First-principles data

1. M'-YTaO4 (P2/c), (11-1) surface: r2SCAN meta-GGA surface formation energy 1.0 J/m^2
2. ZrTiAg (P4/nmm, tetragonal), (001) slab: r2SCAN meta-GGA surface formation energy 1.4 J/m^2
3. IrB (P-6m2, hexagonal), (20-21) slab: r2SCAN meta-GGA surface formation energy 2.1 J/m^2
4. LaMg₂Ni₉ (R-3m, rhombohedral), (10-11) slab: r2SCAN meta-GGA surface formation energy 1.8 J/m^2
5. Hf₃Al (P6₃/mmc, hexagonal), (10-10) slab: r2SCAN meta-GGA surface formation energy 2.1 J/m^2
6. Hf₈C₅ (R-3m, rhombohedral), (01-15) slab: r2SCAN meta-GGA surface formation energy 2.5 J/m^2
7. Mo₇Cr (R-3m, rhombohedral), (01-15) slab: r2SCAN meta-GGA surface formation energy 3.2 J/m^2
8. Sr₂InRuO₆ (C2/m, monoclinic), (100) slab: r2SCAN meta-GGA surface formation energy 1.3 J/m^2